DFT results

- VNi2Zn (P4/mmm), cadmium substituting for zinc, 1 out of 8: r2SCAN substitution energy 1.14 eV
- SC16 GaAs (Pa-3), P substituting for As, 1 in 16: WC (remark: doubtful: it includes the strain energy of another functional's geometry) substitution energy -0.08 eV
- IrNi3Ge2 (Pmc2_1), gallium substituting for germanium (next to 4 Ir and 5 Ni), 1 out of 8: LDA (remark: doubtful: it includes the strain energy of another functional's geometry) substitution energy -0.21 eV
- B20 RuGe, osmium substituting for ruthenium, 1 out of 16: SOGGA (remark: doubtful: it includes the strain energy of another functional's geometry) substitution energy 0.74 eV
- Sr2Au3CuGa4 (C222), Hg substituting for Ga (site 1 of 3), 1 in 12: PET-OMat-S (machine-learned potential) substitution energy 0.40 eV
- IrSn (P-3m1), cobalt substituting for iridium, 1 out of 18: r2SCAN substitution energy 0.89 eV
- BaAuZn2Si (I4mm), Al substituting for Zn, 1 in 10: optB88-vdW (remark: doubtful: it includes the strain energy of another functional's geometry) substitution energy -0.30 eV
- Hf3Ta2S3Se7 (P3m1), chlorine substituting for selenium (site 4 of 7), 1 out of 21: PET-OMAD-S (machine-learned potential) (remark: doubtful: it includes the strain energy of another functional's geometry) substitution energy -0.72 eV
- TaW3S8 (Imm2), Cl substituting for S (site 4 of 4), 1 in 16: rev-vdW-DF2 (remark: doubtful: it includes the strain energy of another functional's geometry) substitution energy -0.13 eV
- La3Al2O7 (I4/mmm), indium substituting for aluminum, 1 out of 8: SevenNet-0 (machine-learned potential) substitution energy 4.96 eV
- Fe2Co (P-3m1), Ga substituting for Co, 1 in 9: BEEF-vdW (remark: doubtful: it includes the strain energy of another functional's geometry) substitution energy -0.29 eV
- Ge2N2O (Cm), silver substituting for germanium, 1 out of 12: HSE06 substitution energy 8.24 eV
- monoclinic gallium sesquisulfide (Cc), mercury substituting for gallium (site 1 of 2), 1 out of 16: PET-OMat-S (machine-learned potential) substitution energy 2.09 eV
- Mg2TaPt3 (P4/mmm), zinc substituting for magnesium, 1 out of 8: r²SCAN+SOC substitution energy 0.42 eV
- lanthanum(III) tungstate (C2/c), copper substituting for tungsten (4-fold site), 1 out of 6: PBEsol substitution energy 11.62 eV
- spinel Mg2VO4, iron substituting for vanadium, 1 out of 4: optB88-vdW (remark: doubtful: it includes the strain energy of another functional's geometry) substitution energy 2.60 eV
- Al2B5N7 (C2), tin substituting for aluminum, 1 out of 6: PBEsol substitution energy 7.49 eV
- Sr2H3B5O11 (C2), nitrogen substituting for oxygen (site 6 of 6), 1 out of 22: PBEsol substitution energy 5.15 eV
- MgCuO2 (Cmme), silver substituting for copper, 1 out of 8: HSE06 (remark: doubtful: the cells may differ in a second way, such as a distortion that only some of them made, so their differences needn't come from the stated change) substitution energy 1.35 eV
- TaWMoP3 (R3), hafnium substituting for tungsten, 1 out of 4: MACE-MPA-0 (machine-learned potential) substitution energy -1.67 eV
- Zr6InAl (P4/mmm), lead substituting for indium, 1 out of 4: r2SCAN substitution energy 0.29 eV
- CuSO3 (C2/m), Se substituting for O (2-fold site), 1 in 18: r²SCAN+D4 (remark: doubtful: it includes the strain energy of another functional's geometry) substitution energy 2.60 eV
- infinite-layer SrCuO2 (P4/mmm), magnesium substituting for strontium, 1 out of 8: r2SCAN substitution energy 1.98 eV
- ZrPt6Sn (P4/mmm), silicon substituting for tin, 1 out of 4: PET-OMat-S (machine-learned potential) substitution energy 0.42 eV
- SnGaF5 (C2/c), Tl substituting for Sn, 1 in 4: HSE06 (remark: doubtful: it includes the strain energy of another functional's geometry) substitution energy 1.65 eV
- La2FeSnO6 (R-3), yttrium substituting for lanthanum, 1 out of 6: r²SCAN+rVV10 (remark: not the ground state; doubtful: it includes the strain energy of another functional's geometry) substitution energy 0.29 eV
- MgCd7SSe7 (P3m1), gallium substituting for cadmium (site 6 of 7), 1 out of 21: PBEsol substitution energy 0.75 eV
- YbBi2O4I (P4/mmm), sulfur substituting for oxygen, 1 out of 16: PBEsol (remark: doubtful: two programs disagree under PBEsol) substitution energy 3.27 eV
- Si7CGe6 (R3), aluminum substituting for silicon (site 2 of 3), 1 out of 14: LDA (remark: doubtful: it includes the strain energy of another functional's geometry) substitution energy 0.19 eV
- ScCuGe (P31m), Sn substituting for Ge (next to 3 Cu and 6 Sc), 1 in 9: r2SCAN substitution energy 0.95 eV
- Nb3S4 (P6_3/m), rhodium substituting for niobium, 1 out of 12: HSE06 substitution energy 2.33 eV
- gadolinium digermanate (C2/m), fluorine substituting for oxygen (site 3 of 3), 1 out of 21: SevenNet-l3i5 (machine-learned potential) substitution energy 0.08 eV